First-principles data

We ran DFT (r2SCAN) on LuPtSi2 (space group Cmcm) and found that its transport spin polarization (negative if minority spins dominate) is 0.00 %, its ωp,min over all directions is 3.48 eV, its largest principal value of the plasma frequency tensor is 5.62 eV, its ρ × λ is 16.8 10⁻¹⁶ Ω m², its minimum ρλ over the transport axes is 12.0 10⁻¹⁶ Ω m² and its ρλ along the worst axis is 27.9 10⁻¹⁶ Ω m². When TaSc4N5 (space group C2/m) is calculated with DFT (r2SCAN), the magnetic moment is 0.00 μB/atom. When SnHfO4 (space group P2/c) (temperature: 600, bands: hse06, carriers: electrons, doping: 19) is calculated with strained cells' levels (r²SCAN, without spin-orbit coupling), the conduction-band deformation potential is 7.1 eV. We ran derived from AMSET without the carriers' screening of phonons (r²SCAN's bands fitted to HSE06's, with spin-orbit coupling), and from the phonons' Boltzmann equation (r²SCAN+rVV10) on Cd5Te4S (space group R3m) and found that its peak p-type ZT at 900 K with the lattice thermal conductivity scaled from 300 K is 0.456. When SiNCl (space group Pca2_1) is calculated with r²SCAN+D4, the heat of formation is -1.41 eV per atom. We ran DFT (r2SCAN) on the (0001) facet of Sn6Nb6Y (space group P6/mmm) and found that its surface energy per unit area is 1.35 J m⁻². We ran Meep, on r²SCAN with the gap of HSE06 on Sc2Si2O7 (scandium disilicate) (space group P2_1/c) and found that its metalens zone efficiency at 365 nm is 37.1 %. We ran isotropic Eliashberg theory in r²SCAN on NiBaGe (space group Pnma) and found that its isotropic Migdal–Eliashberg critical temperature is 1.0 K. We ran r²SCAN+rVV10 on CdMgSi2P4 (space group I-4) and found that its bulk elastic modulus is 83 GPa. We ran r²SCAN+rVV10 on Ag2MgSnTe4 (space group I-42m) and found that its bulk elastic modulus is 43 GPa. When TiNi4GeO8 (space group F-43m) is calculated with r²SCAN+U, the calculated density is 5.62 g/cc and the decomposition energy ΔEd (compound minus competing phases) is 2 meV per atom. When the (010) surface of NaLa2TaO6 (space group P21/c) is calculated with DFT (r2SCAN), the surface energy per unit area is 1.06 J m⁻².